First-principles data

- Ra2YBiO6 in Fm-3m, (210) surface: r2SCAN meta-GGA specific surface energy 1.44 J m⁻²
- (11-1)-oriented Ag3Au3Ge10P12 surface in C2: r2SCAN+rVV10 (remark: may be polar) specific surface energy 1.03 J m⁻²
- BaSrScTaO6 in I-4, (110) surface: r2SCAN meta-GGA specific surface energy 1.23 J m⁻²
- (11-20)-oriented Rh3Sn2Si surface in P-62m: r2SCAN meta-GGA specific surface energy 1.50 J m⁻²